First-principles data

[PBE] InAlPSb (R3m), S-on-P substitution, x_S = 14.3%: calculated energy of the lowest unoccupied state relative to the highest occupied state = 0.000 eV
[PBEsol] Rh2CoNiAl4 (P4/mmm): N(E) within ~0.4 eV of EF = 0.467 states/eV per atom, spin polarization P close to the Fermi level = 3.94 %, highest spin moment of any atom = 0.160 μ_B